Compound & Space group & Case & Method & Result \\
\hline
orthorhombic LaSc$_4$O$_6$ & Cmcm, No. 63 & - & r²SCAN & net spin moment 0.00 Bohr magnetons per atom \\
scheelite-type calcium tungsten oxide & - & chlorine interstitial & the study of a defect (r2SCAN, against HSE06's band edges) & formation energy of the defect with the Fermi level at mid-gap, under growth conditions that favour it 4.14 eV; E$_f$(Cl_i) at E$_F$ = E$_{VBM}$ + E$_g$/2 with μ_Cl at its elemental value 2.94 eV \\
cubic Hf$_3$AlC & Pm-3m, No. 221 & - & r²SCAN & average volume per atom 17.6 Å³/atom \\
Ta2Sb3S4 & P-3m1 & - & r2SCAN+D4 & crystallographic density D$_x$ 7.32 g cm⁻³; energy above the convex hull of competing phases 122 meV atom⁻¹; density of states at the Fermi level 0.46 per eV per atom \\